Computed values

DFT (r2SCAN) run on ScZr2 (Immm) finished: incompressibility = 74 GPa
DFT (r2SCAN) run on Sc4As3Te (P63/mmc) finished: incompressibility = 85 GPa
r2SCAN+U run on ilmenite nickel(II) titanate (R-3) finished: incompressibility = 201 GPa
DFT (r2SCAN) run on Fe3RuB16 (P2/m) finished: incompressibility = 280 GPa
DFT (r2SCAN) run on Ag2Cd2GaAsTe6 (Cm) finished: incompressibility = 28 GPa
r2SCAN+rVV10 run on La4Be5B11O27F (P1) finished: incompressibility = 172 GPa
r2SCAN+U run on trirutile nickel antimonate finished: incompressibility = 202 GPa
DFT (r2SCAN) run on Na4Zn3(AsO4)3Cl (P-43n) finished: incompressibility = 49 GPa
r2SCAN+U run on Ni3MnSc4O12 (P-1) finished: incompressibility = 197 GPa
DFT (r2SCAN) run on Ni3ZnGaGe (P-6m2) finished: incompressibility = 147 GPa
DFT (r2SCAN) run on PaCuC2 (P4/nmm) finished: incompressibility = 217 GPa
r2SCAN+rVV10 run on MgCdI4 (I-4) finished: incompressibility = 12 GPa
DFT (r2SCAN) run on CoPt2 (I4/mmm) finished: incompressibility = 239 GPa
DFT (r2SCAN) run on Y2CrO6 (P42/nnm) finished: incompressibility = 134 GPa
r2SCAN+rVV10 run on Ta2W3Ge2Si8 (I4/mmm) finished: incompressibility = 212 GPa
DFT (r2SCAN) run on corundum-type Mg4Ta2O9 finished: incompressibility = 163 GPa
r2SCAN+U run on CuPt2VO7 (P-1) finished: incompressibility = 178 GPa
DFT (r2SCAN) run on Ge2SiO6 (P42/mnm) finished: incompressibility = 271 GPa
DFT (r2SCAN) run on RbSrBiO3 (P213) finished: incompressibility = 30 GPa
DFT (r2SCAN) run on Rb5AlO4 (P21/c) finished: incompressibility = 23 GPa
DFT (r2SCAN) run on Lu2Be2CoAlO8 (P21/c) finished: incompressibility = 199 GPa
DFT (PBEsol) run on LiMg6B2 (P-6m2) finished: incompressibility = 48 GPa
DFT (r2SCAN) run on TiTa3B8 (P6/mmm) finished: incompressibility = 301 GPa
r2SCAN+rVV10 run on Sr3SnTe4 (Pm-3m) finished: incompressibility = 39 GPa
r2SCAN+U run on Hf2V2O9 (Cmce) finished: incompressibility = 126 GPa
DFT (PBEsol) run on Ni2Ir2Pt (I4/mmm) finished: incompressibility = 299 GPa
r2SCAN+rVV10 run on Mg3Ga2Te4 (I41/amd) finished: incompressibility = 41 GPa
r2SCAN+U run on AgCu3O2 (Cmce) finished: incompressibility = 94 GPa
r2SCAN+rVV10 run on Ga4SnSb2Te (I-42m) finished: incompressibility = 51 GPa
r2SCAN+rVV10 run on BaNiP2O7 (Pnma) finished: incompressibility = 45 GPa
DFT (r2SCAN) run on Ca2ScN2 (P-3m1) finished: incompressibility = 62 GPa
DFT (r2SCAN) run on KGaAl6 (R-3m) finished: incompressibility = 46 GPa